Calculated properties

compound	space group	case	theory	remark	result
gaseous SiF(OH)2⁻	-	singlet, anion of: fluorodihydroxosilicon	ωB97X-D3(BJ)	-	silicon–fluorine distance 1.714 Å; length of the shortest bond between central Si and ligand O 1.722 Å; longest Si(center)–O(ligand) distance 1.745 Å; smallest angle subtended at silicon by its fluorine and oxygen neighbours 94 deg; ∠(F–Si–O)_max 99 deg; bond angle ∠(O–Si–O) 99 deg
a-InGaZnO (In:Ga:Zn = 2:2:1)	-	O atom (bonded to 3 Ga; 3.74 Å from the defect) at interstitial H (charge +1; as a hydroxyl; nearest metals Ga at 2.4 Å, In at 2.5 Å, Ga at 2.5 Å, Zn at 2.6 Å and Ga at 2.9 Å)	DFT (r2SCAN)	not checked against measurements; a learned potential made the glass; without the cell's charged background, about 0.2 eV higher per unit of positive charge; with the core hole its sign may differ	initial-state O 1s core-level binding energy shift relative to the O average in the defect-free film 0.30 eV; initial-state oxygen 1s core-electron binding energy minus that of the same atom without the defect 0.30 eV
H-covered diamond(111)	-	reaction H* + H* → H2(g) (recombinative desorption) at two neighbouring top atoms (C-H and C-H), 0.88 nm² cell	RPBE//r²SCAN+rVV10	r2SCAN+rVV10 missed its lab check on barriers; a spin crossing wasn't calculated	activation energy 4.05 eV; largest energy rise from any state to any later state along the reaction coordinate, including product desorption 4.05 eV
baddeleyite-type HfO2	-	Mo substitutional on Hf, charge +1, spin 1/2, about C1 symmetry, nucleus: Hf with 7 O at 2.04 to 2.28 Å, 3.4 Å from the atom with the most spin	DD-PBE0 on HSE06 geometries	hardly checked against measurements for such a metal; the isotropic part lacks core polarization	Hf-177 isotropic HFCC 6.44 MHz; dipolar ¹⁷⁷Hf hyperfine coupling constant T (A∥ = a_iso + 2T) 0.63 MHz
gas-phase dissociative electron attachment e⁻ + Ru(allyl)2 → Ru(allyl)⁻ + allyl	-	-	r²SCAN-D4//ωB97X-D3(BJ)	not checked against measurements; a ground state's spin is unsure; lacks the spin-orbit correction	thermodynamic threshold energy at 0 K 2.66 eV
a-InGaZnO (In:Ga:Zn = 2:1:1)	-	In atom (bonded to 6 O; 3.91 Å from the defect) at interstitial H (charge -1; as H on metal; nearest metals In at 1.8 Å, Ga at 2.6 Å, Zn at 2.7 Å, Zn at 2.7 Å and In at 2.7 Å)	LAK on r²SCAN geometries	such values missed their lab check, which had only other elements; a learned potential made the glass; usually not the lowest form at this charge; includes a lasting rearrangement of the glass	¹¹⁵In quadrupole coupling C_Q (eQV_zz/h) -168 MHz
cubic RuAl	Pm-3m, no. 221	surface step running in the [011] direction on the (100) facet with aluminum termination, unreconstructed, one layer high, from the vicinal (2 -1 1) surface with terraces 4.2 Å wide, third lowest-energy edge termination in PBEsol at midway chemical potentials, whose least coordinated atom is Ru with 8 neighbours, with 1 fewer Al atom per period than the crystal and its terraces would have, for the Ru atom with 8 neighbours within 3.09 Å	DFT (PBEsol)	-	outward displacement from the bulk position normal to the vicinal surface -0.13 Å; average bond length change relative to bulk -2.1 %; occupied d-band center relative to the Fermi level -1.72 eV
monoclinic ZrO2	P2_1/c, no. 14	C-H pair (C(O)–H(i)), charge -1, on the O site with 4 Zr at 2.15 to 2.27 Å, atom: O with 4 Zr at 2.11 to 2.34 Å, 2.7 Å from the defect	HSE06 ΔSCF on r²SCAN geometries	such values missed their lab check	O 1s binding energy shift with respect to the corresponding site in the pristine bulk -0.35 eV; O 1s XPS chemical shift vs. the mean of all oxygen sites in the defect-free crystal -0.10 eV
stack of MoSe2, WSe2 and WSe2 (bottom to top) in AbA BcB CbC stacking	-	sites lettered from the bottom, anions in capitals, strained to a common lattice	r²SCAN+rVV10	not checked against measurements	interplanar spacing across the van der Waals gap between layers 1 and 2 from the bottom 3.269 Å; interplanar spacing across the van der Waals gap between layers 2 and 3 from the bottom 3.265 Å
4H-SiC	-	F substitutional on C, on the hexagonal site of C, net spin 1 μB at charge 0 and 0 μB at charge -1, in a metastable form at charge 0	DD-r²SCAN	-	charge-state transition level (0/-1) referenced to the VBM 3.11 eV; charge-state transition level (0/-1) under the CBM 0.39 eV
gas-phase ion-pair formation e⁻ + Si(vinyl)Cl2 → Si(vinyl)Cl⁺ + Cl⁻ + e⁻	-	-	CCSD(T)//ωB97X-D3(BJ)	not checked against measurements	thermodynamic threshold energy at 0 K 8.24 eV
CCHC(O)CHC adsorbed on Ru(0001)	-	-	RPBE//rev-vdW-DF2	the same calculation in rev-vdW-DF2 missed its lab check	formation energy (gas-phase references: CH4, H2O, H2) 6.89 eV
amorphous indium-zinc oxide (1:5 In:Zn)	-	O atom (bonded to 4 Zn; to 5 Zn without the defect; 2.96 Å from the defect) at an O vacancy (charge 0; the missing O was bonded to 4 Zn; nearest metals Zn at 1.4 Å, Zn at 1.7 Å, Zn at 2.1 Å, Zn at 2.5 Å and Zn at 3.6 Å)	DFT (r2SCAN)	such values missed their lab check; a learned potential made the glass	¹⁷O QCC (C_Q) 1.64 MHz; quadrupole asymmetry parameter η 0.75
an adlayer of chd on Ru/Si-terminated CsCl-type RuSi(110)	-	0.97 nm² cell, chd: 1,3-cyclohexadiene	rev-vdW-DF2	a forced packing, past saturation	work function at a coverage of 4.1 per nm² 3.73 eV; adsorbate Bader charge, averaged over the adlayer, at 4.1 adsorbates/nm² -0.48 e
gaseous BCl2(AsH3)	-	name: (arsine)dichloroboron	ωB97X-D3(BJ)	-	B(center)–Cl(ligand) distance 1.777 Å; boron–arsenic distance 1.982 Å; As-B-Cl bond angle 115 deg; bond angle ∠(Cl–B–Cl) 122 deg
beta-Ga2O3	C2/m, no. 12	Ce substitutional on Ga, on the 4i site with 6 O neighbours at a mean 2.00 Å	DD-RSH-CAM	-	closest cerium–oxygen distance, charge state +1 2.13 Å; off-center displacement of Ce (charge state +1) 0.20 Å; closest cerium–oxygen distance, charge state 0 2.23 Å; off-center displacement of Ce (charge state 0) 0.25 Å
dissociative electron ionisation of isolated FeF(CO)3 (products: FeF(CO)2, CO⁺, 2 e⁻)	-	-	B2GP-PLYP-D3(BJ)//ωB97X-D3(BJ)	not checked against measurements; a ground state's spin is unsure; spin-contaminated	thermodynamic threshold energy at 0 K 15.09 eV
α-quartz SiO2	P3_221, no. 154	As-B pair (As(Si)–B(Si)), charge +1, spin 1/2, about C1 symmetry, nucleus: O with 1 B at 1.49 Å and 1 Si at 1.70 Å, with the most spin	hybrid DFT (HSE06)	HSE06, which gave the structure, may spread the hole too far	¹⁷O Fermi contact term -47.7 MHz; electron–nuclear dipolar coupling constant T for ¹⁷O (A∥ = A_iso + 2T) -91.1 MHz; electric quadrupole interaction constant eQV_zz/h of O-17 8.92 MHz; η 0.77; Voronoi spin population of the atom 0.560 electrons; s-orbital spin population in the atom's PAW sphere 0.010 electrons
CHCHC/Ir(111)	-	-	r²SCAN+rVV10//rev-vdW-DF2	the same calculation in rev-vdW-DF2 missed its lab check	formation energy relative to CH4(g) and H2(g) 3.10 eV
Si3N4/GaN (polar faces)	-	N atom (bonded to 3 Si at 1.74 to 1.78 Å; 2.9 Å from the defect's centre; 4.2 Å into the amorphous Si3N4 from the interface at the Ga face (0001) of GaN) at an N vacancy (charge 0; spin moment 1 μB; 5.1 Å into the amorphous Si3N4 from the interface at the Ga face (0001) of GaN) in a stack	PBEsol ΔSCF on HSE06 geometries	atoms' shifts narrowly missed their lab check; one small model of the interface; includes a wider rearrangement of the stack; atoms move off their sites	initial-state part of the defect-induced N 1s BE shift (same atom, with vs. without the defect) 0.36 eV; final-state contribution to the N 1s core-level shift relative to the same atom without the defect -0.37 eV
bare tungsten(110)	-	reaction HfCp(NMe2)3 → C11H22HfN3* + H* (by C-H scission; HfCp(NMe2)3 = (cyclopentadienyl)tris(dimethylamido)hafnium) at a full inhibitor layer of 3-hexyne (bound by hexyne → C6H9* + ½ H2; 3.4 per nm²), less one molecule per cell,, 1.48 nm² cell	rev-vdW-DF2//r²SCAN+rVV10	not checked against measurements	energy of the transition state with respect to the separated reactants 0.10 eV; activation energy Ea referenced to the adsorbed state 1.13 eV; shift of the transition-state energy by the inhibitor, inhibited less uninhibited surface, each at its best site 2.77 eV; ΔE_rxn (separated reactants → adsorbed products) -0.37 eV
perovskite BaTiO3 with 1 Ge for Ti in 8 formula units	-	stress-free, space group R3m, pseudocubic axes a ≤ b ≤ c	DFT (LDA)	the same calculation in PBEsol on the r2SCAN+rVV10 structure missed its lab check	ε∞ along a 6.18; high-frequency relative permittivity ε∞ in the b direction 6.18; optical permittivity ε∞ along c 6.18
CH3 on Si-terminated t-WSi2(112)	-	1.24 nm² cell	rev-vdW-DF2	not checked against measurements; the surface itself rearranges; at best metastable in rev-vdW-DF2; a forced packing, past saturation	mean adsorption energy (per adsorbate, negative for favorable adsorption) at a surface density of 12.9 nm⁻² -1.45 eV; mean adsorption energy (per adsorbate, negative for favorable adsorption) at a surface density of 13.7 nm⁻² -1.25 eV
amorphous gallium-zinc oxide (5:1 Ga:Zn)	-	H atom (neighbours Ga at 1.54 Å (which has 3 O), Ga at 1.81 Å (5 O); nearest O at 2.41 and 2.50 Å) at interstitial H (charge -1; as H on metal; nearest metals Ga at 1.5 Å, Ga at 1.8 Å, Ga at 3.0 Å, Ga at 3.1 Å and Ga at 3.2 Å)	HSE06 on r²SCAN geometries	such values missed their lab check, which had only other elements; a learned potential made the glass; usually not the lowest form at this charge	²H quadrupole coupling constant C_Q 0.118 MHz; quadrupole asymmetry parameter η 0.08